HSE06+BSE run on LuGaO₃ (R3̄c) finished: refractive index at 589 nm including excitonic effects = 2.160
HSE06+BSE run on Mg₂HfO₄ (C2/m) finished: refractive index at 589 nm including excitonic effects = 1.911